{"compound": "BaSnBi2", "system": "(001)-oriented film, ca. 9 Å thick, in the ordered crystal's own setting, outermost Bi sites occupied by Sb", "method": "PBEsol+D3(BJ)", "average DOS within approximately ±0.2 eV of the Fermi level [states/eV per atom]": 0.630}
{"compound": "(110)-oriented SrHfPd2 surface", "space_group": "No. 123", "system": "thickness t = 4.8 Å", "method": "PBEsol", "average DOS within approximately ±0.2 eV of the Fermi level [states/eV per atom]": 0.691}
{"compound": "(100)-oriented SrAu2Ag2 surface", "space_group": "No. 139", "system": "thickness t = 4.1 Å", "method": "vdW-DF3-opt2", "remark": "doubtful", "average DOS within approximately ±0.2 eV of the Fermi level [states/eV per atom]": 0.258}
{"compound": "(100)-oriented Ag3Te surface", "space_group": "No. 139", "system": "thickness t = 8.5 Å", "method": "r2SCAN", "average DOS within approximately ±0.2 eV of the Fermi level [states/eV per atom]": 0.075}
{"compound": "TiSiGe", "space_group": "Fdd2", "system": "(010) surface, 10.8 Å film", "method": "WC", "average DOS within approximately ±0.2 eV of the Fermi level [states/eV per atom]": 0.694}
{"compound": "Nb4AlGeC2", "space_group": "P-6m2", "system": "(11-20) surface, 4.7 Å film", "method": "r2SCAN", "remark": "doubtful", "average DOS within approximately ±0.2 eV of the Fermi level [states/eV per atom]": 0.366}
{"compound": "(10-10)-oriented Ta2VFe3 surface", "space_group": "No. 194", "system": "thickness t = 4.2 Å", "method": "r2SCAN", "remark": "doubtful", "average DOS within approximately ±0.2 eV of the Fermi level [states/eV per atom]": 1.189, "near-EF spin polarization [%]": -40.52, "highest spin moment of any atom [μ_B]": 2.675}
{"compound": "SrCuS2", "space_group": "No. 63", "method": "r2SCAN", "average DOS within approximately ±0.2 eV of the Fermi level [states/eV per atom]": 0.143}
{"compound": "Nb3CrAl2C2", "space_group": "P3m1", "system": "(11-20) surface, 6.1 Å film", "method": "PBEsol", "average DOS within approximately ±0.2 eV of the Fermi level [states/eV per atom]": 0.729, "near-EF spin polarization [%]": 6.07, "highest spin moment of any atom [μ_B]": 1.648}
{"compound": "(100)-oriented Sr2CaAu surface", "space_group": "No. 62", "system": "thickness t = 11.9 Å", "method": "r2SCAN+D3(BJ)", "average DOS within approximately ±0.2 eV of the Fermi level [states/eV per atom]": 0.854}
{"compound": "YAuIn", "space_group": "No. 189", "method": "PBEsol", "remark": "doubtful", "average DOS within approximately ±0.2 eV of the Fermi level [states/eV per atom]": 0.353}
{"compound": "(10-11)-oriented Mo2Al surface", "space_group": "No. 164", "system": "thickness t = 4.4 Å", "method": "v2-sregTM", "average DOS within approximately ±0.2 eV of the Fermi level [states/eV per atom]": 0.900}